{"formula": "clean (0001) surface of Ru", "case": "reaction SiH2* → SiH* + H* (further dissociation; following SiH4 → SiH3* + H* and then SiH3* → SiH2* + H*; the grafted Si is bonded to three Ru of the surface), 1.01 nm² cell", "xc": "rev-vdW-DF2//r2SCAN+rVV10", "remark": "not checked against measurements; a ligand had already left the adsorbed group, unlike in the equation; the starting fragment isn't quite the equation's", "reaction energy [eV]": 0.15, "ΔEr (product at best site found) [eV]": -0.04}
{"formula": "gas-phase dissociative ionization e⁻ + LaCl3(NHMe2) → LaCl3⁺ + HNMe2 + 2 e⁻", "xc": "B2GP-PLYP-D3(BJ)//ωB97X-D3(BJ)", "remark": "not checked against measurements", "Eth (thermochemical, 0 K) [eV]": 11.66}
{"formula": "the reaction cyclo[C(CH2CH3)(O)CHCHCHCH]* → (EtCp)* + O* on Rh(211)", "xc": "harmonic transition-state theory on RPBE//rev-vdW-DF2", "base-10 logarithm of the forward reaction rate constant in s⁻¹ at 200 °C": 6.2, "base-10 logarithm of the forward reaction rate constant in s⁻¹ at 300 °C": 7.4, "base-10 logarithm of the forward reaction rate constant in s⁻¹ at 400 °C": 8.2, "lg(k_rev/s⁻¹) at 300 °C, site-normalised, unit coverages": -3.3}
{"formula": "the gas-phase reaction Zn(NEt2)2 → ZnH(NEt2) + EtN=CHMe", "xc": "transition-state theory on ωB97M-V//PBE0-D3(BJ)", "remark": "not checked against measurements", "decadic logarithm of k∞ in s⁻¹ at a temperature of 200 °C": -6.5, "decadic logarithm of k∞ in s⁻¹ at a temperature of 300 °C": -2.9, "decadic logarithm of k∞ in s⁻¹ at a temperature of 400 °C": -0.4}
{"formula": "oxygen vacancy (V_O) close to the interface between amorphous HfO₂ and amorphous InGa₃Zn₂O₈", "case": "0.7 Å into the amorphous InGa3Zn2O8 from interface 1, at a site bonded to 1 Ga + 1 Hf + 1 Zn, Fermi level at the VBM of amorphous InGa3Zn2O8, against O2 molecules", "xc": "HISS", "remark": "one site in one model; a nearby site is lower; a lower state of another sort isn't counted; not converged with the cell's size; a lower structure may be missing; not checked against measurements", "E_form(q = +2) [eV]": -3.81}
{"formula": "gas-phase NH₂ elimination from Cu(NH₂)₂⁻ yielding Cu(NH₂)⁻", "xc": "ωB97M-V//ωB97X-D3(BJ)", "remark": "not checked against measurements; the double hybrid and the other functionals disagree", "energy change on dissociation at 0 K [eV]": 3.75}
{"formula": "Ru(PF₃)* dissociation to Ru* + PF₃* over Al-terminated RuAl(100)", "xc": "harmonic transition-state theory on rev-vdW-DF2", "remark": "this method missed its lab check on barriers", "base-10 logarithm of the forward reaction rate constant in s⁻¹ at 200 °C": -2.8, "base-10 logarithm of the forward reaction rate constant in s⁻¹ at 300 °C": 0.0, "base-10 logarithm of the forward reaction rate constant in s⁻¹ at 400 °C": 2.1}
{"formula": "polar orthorhombic (Pca21) Hf0.5Zr0.5O2 with Gd on 6.25% of the cation sites and compensating vacancies on 1.56% of the O sites", "case": "(001) film at +1% biaxial strain, one quasi-random Hf15Zr15Gd2O63 cell, uniform polarization reversal through the tetragonal structure", "xc": "LDA", "remark": "the same calculation in r2SCAN+rVV10 missed its lab check; the tetragonal structure is no minimum here, so the path may pass by others; real films switch at far lower fields", "Ec (intrinsic, max. path slope, forward) [MV/cm]": 10.2, "intrinsic switching field from the maximum slope of the energy path, backward [MV/cm]": 8.7}